{"formula": "4H-SiC", "sg": "No. 186", "case": "Ta dopant on a Si site (Ta_Si), quasi-cubic Si site, spin moment 0 μB in charge state +1 and 1 μB in charge state 0", "xc": "HISS", "remark": "this method missed its lab check", "(+1/0) donor level above the valence band [eV]": 2.78, "(+1/0) donor level below the conduction band [eV]": 0.90}
{"formula": "free-standing 2H-MoS2 monolayer with Sn at the Mo site", "xc": "r2SCAN+rVV10 + spin-orbit coupling", "remark": "such values missed their lab check", "(+1/0) donor level above the valence band [eV]": 0.13, "(+1/0) donor level below the conduction band [eV]": 1.60, "Fermi-level position of the +1/0 charge-state transition, with the vacuum level as zero [eV]": -5.99, "(0/−1) acceptor level above the valence band [eV]": 0.99, "(0/−1) acceptor level below the conduction band [eV]": 0.74, "Fermi-level position of the 0/-1 charge-state transition, with the vacuum level as zero [eV]": -5.13}
{"formula": "C on B's site beside an adatom of H in free-standing monolayer h-BN", "xc": "rev-vdW-DF2", "remark": "the same atoms are lower as another defect; one charge is never the lowest in HSE06 (negative U); such values missed their lab check", "(+2/+1) double donor level above the valence band [eV]": -1.21, "Fermi-level position of the +2/+1 charge-state transition, with the vacuum level as zero [eV]": -7.19}
{"formula": "tausonite (SrTiO3)", "case": "Cr dopant on a Sr site (Cr_Sr)", "xc": "DFT-HSE06", "remark": "less sure for a partly filled d or f shell; the host's gap is unsure; this method missed its lab check", "(+3/+1) transition level above the valence band [eV]": 1.06, "(+3/+1) transition level below the conduction band [eV]": 2.27, "(+1/0) donor level above the valence band [eV]": 2.93, "(+1/0) donor level below the conduction band [eV]": 0.40}
{"formula": "Si", "case": "Te–B defect pair (Te_Si–B_Si), charge-state-specific ground-state geometry", "xc": "DFT-r2SCAN", "(+1/0) donor level above the valence band [eV]": 0.70, "rate of change with pressure of E_T − E_V for the (+1/0) level [meV/GPa]": -8, "pressure dependence of the (+1/0) level depth below E_C, d(E_C − E_T)/dP [meV/GPa]": -10}
{"formula": "cubic C", "sg": "No. 227", "case": "substitutional Mg (Mg_C), charge-state-specific ground-state geometry", "xc": "DFT-r2SCAN", "(0/−1) acceptor level above the valence band [eV]": 1.69, "rate of change with pressure of E_T − E_V for the (0/-1) level [meV/GPa]": 1, "pressure dependence of the (0/-1) level depth below E_C, d(E_C − E_T)/dP [meV/GPa]": 4}
{"formula": "Al1 N1", "case": "Mo dopant on an Al site (Mo_Al)", "xc": "DFT-HSE06", "remark": "less sure for a partly filled d or f shell; the host's gap may be too narrow", "(+3/+2) triple donor level above the valence band [eV]": 1.04, "(+3/+2) triple donor level below the conduction band [eV]": 4.56, "(+2/+1) double donor level above the valence band [eV]": 1.62, "(+2/+1) double donor level below the conduction band [eV]": 3.98, "(+1/0) donor level above the valence band [eV]": 3.76, "(+1/0) donor level below the conduction band [eV]": 1.84}
{"formula": "ferroelectric orthorhombic ZrO2", "case": "interstitial Co (Co_i)", "xc": "r2SCAN with HSE06 band edges", "remark": "a lower state may be missing; less sure for a partly filled d or f shell; the carriers may be the host's own; a charge may not be stable; the host's gap may be too narrow", "(+4/+3) transition level above the valence band [eV]": 0.53, "(+4/+3) transition level below the conduction band [eV]": 4.96}
{"formula": "monoclinic HfO2", "sg": "P21/c", "case": "vacancy of Hf, net spin 0 μB at charge 0 and 1 μB at charge -1", "xc": "DD-r2SCAN", "(0/−1) acceptor level above the valence band [eV]": 2.26, "(0/−1) acceptor level below the conduction band [eV]": 4.32}
{"formula": "2H-WSe2", "sg": "P63/mmc", "case": "La on W's site", "xc": "G₀W₀@r2SCAN + r2SCAN+rVV10 relaxation energies", "remark": "not converged with the cell's size; less sure for a partly filled d or f shell; a charge may not be stable; not checked against measurements", "(−2/−3) triple acceptor level above the valence band [eV]": 1.36}
{"formula": "an adatom of Mo on the Se face on free-standing monolayer MoSSe (Janus 2H)", "xc": "r2SCAN+rVV10", "remark": "the carrier is lower when delocalised; the same atoms are lower as another defect; such values missed their lab check", "(0/−1) acceptor level above the valence band [eV]": 2.04, "(0/−1) acceptor level below the conduction band [eV]": -0.37, "Fermi-level position of the 0/-1 charge-state transition, with the vacuum level as zero [eV]": -3.84}
{"formula": "CN on Te's site in free-standing monolayer 2H-MoTe2", "xc": "DFT-HSE06", "remark": "the defect holds the carrier little better than the perfect sheet does; such values missed their lab check", "(−1/−2) double acceptor level above the valence band [eV]": 1.76, "(−1/−2) double acceptor level below the conduction band [eV]": -0.19, "Fermi-level position of the -1/-2 charge-state transition, with the vacuum level as zero [eV]": -3.45}